First-principles data

compound  symmetry  case  functional  remark  substitution energy [eV]
Ir4Ni  C2/m  Mn_Ir, 1 in every 24 substituted  PBEsol  -  -0.49
PtIn2  Fm-3m  As_Pt, 1 in every 8 substituted  HSE06  -  1.12
MgZn5S4Se2  P3m1  Cl substituting for Se (next to 3 Mg and 1 Zn), 1 in 6  vdW-DF2  doubtful: it includes the strain energy of another functional's geometry  0.01
Ruddlesden–Popper Sr3Ti2O7  I4/mmm  Mg substituting for Ti, 1 in 8  r2SCAN  -  6.70
chalcopyrite AgAlTe2  -  W_Ag, 1 in every 8 substituted  r2SCAN  doubtful: a missing or small moment may come from starting with too little spin, or none  5.11
fergusonite-type YVO4  -  W_Y, 1 in every 4 substituted  PBEsol  -  7.16
HfTi4NbN6  P4/mmm  Zr_Ti (site 2 of 2), 1 in every 16 substituted  MACE-MPA-0 (machine-learned potential)  -  0.36
chalcopyrite AgGaS2  I-42d  Hg substituting for Ag, 1 in 8  SCAN  doubtful: it includes the strain energy of another functional's geometry  1.40
Sr8AuP5  I-4  As_P (site 2 of 2), 1 in every 10 substituted  MACE-MPA-0 (machine-learned potential)  -  -0.14
In2Te5  P1  C substituting for In (site 2 of 2), 1 in 8  r2SCAN+D3(BJ)  -  5.16
YClBr2  C2/m  Te substituting for Br, 1 in 16  SevenNet-l3i5 (machine-learned potential)  doubtful: it includes the strain energy of another functional's geometry  2.47
TaPO5  P4/nmm  As substituting for P, 1 in 8  HSE06  doubtful: it includes the strain energy of another functional's geometry  4.25